DFT results

Mg4Te3S (space group Pmm2) by r2SCAN+rVV10 => crystal density 3.51 g/cm³, decomposition energy (negative if stable) 44 meV atom⁻¹, E_coh per atom 3.38 eV per atom
HgAg2SiS4 (space group Pna21) by r²SCAN => crystal density 5.30 g/cm³, decomposition energy (negative if stable) -12 meV atom⁻¹, E_coh per atom 3.26 eV per atom
HgCu4Sc (space group F-43m) by r²SCAN => crystal density 9.73 g/cm³, decomposition energy (negative if stable) -53 meV atom⁻¹, E_coh per atom 3.57 eV per atom, Fermi-level density of states 0.50 per eV per atom
WCaSr2O6 (space group P21/c) by r²SCAN => crystal density 5.94 g/cm³, decomposition energy (negative if stable) -44 meV atom⁻¹, E_coh per atom 6.12 eV per atom
TcTi3 (space group Immm) by r²SCAN => crystal density 6.23 g/cm³, decomposition energy (negative if stable) -15 meV atom⁻¹, E_coh per atom 5.40 eV per atom, Fermi-level density of states 1.03 per eV per atom
Sr4Zn (space group Cmcm) by r²SCAN => crystal density 2.93 g/cm³, E_coh per atom 1.81 eV per atom, Fermi-level density of states 0.63 per eV per atom
Ti7Fe9O24 (space group P1) by r2SCAN+U+rVV10 => crystal density 4.85 g/cm³, decomposition energy (negative if stable) 9 meV atom⁻¹
La4Te7 (space group P-4b2) by r2SCAN+rVV10 => crystal density 6.48 g/cm³, decomposition energy (negative if stable) 16 meV atom⁻¹, E_coh per atom 4.87 eV per atom, Fermi-level density of states 0.14 per eV per atom
glaserite-type Tl2MoO4 (space group P-3m1) by r2SCAN+rVV10 => crystal density 7.10 g/cm³, decomposition energy (negative if stable) 12 meV atom⁻¹, E_coh per atom 4.83 eV per atom
P4Se5 (space group P21) by r2SCAN+rVV10 => crystal density 3.61 g/cm³, decomposition energy (negative if stable) 17 meV atom⁻¹, E_coh per atom 3.13 eV per atom
Hf3ZrN (space group P-1) by r²SCAN => crystal density 11.38 g/cm³, E_coh per atom 6.74 eV per atom, Fermi-level density of states 0.607 per eV per atom
Sc4FeAl3 (space group Im-3m) by r²SCAN => crystal density 3.52 g/cm³, decomposition energy (negative if stable) 49 meV atom⁻¹, E_coh per atom 4.30 eV per atom, Fermi-level density of states 0.47 per eV per atom
DyCo4B (space group P6/mmm) by r²SCAN => crystal density 9.27 g/cm³, decomposition energy (negative if stable) 47 meV atom⁻¹, Fermi-level density of states 0.56 per eV per atom
Tc3NaAs2 (space group P6/mmm) by r²SCAN => crystal density 7.30 g/cm³, decomposition energy (negative if stable) 459 meV atom⁻¹, E_coh per atom 4.12 eV per atom, Fermi-level density of states 0.63 per eV per atom
Ga2SiSe (space group I-42d) by r²SCAN => crystal density 4.42 g/cm³, decomposition energy (negative if stable) 37 meV atom⁻¹, E_coh per atom 3.53 eV per atom
CaAg2S2 (space group P-3m1) by r2SCAN+rVV10 => crystal density 5.21 g/cm³, decomposition energy (negative if stable) 20 meV atom⁻¹, E_coh per atom 3.98 eV per atom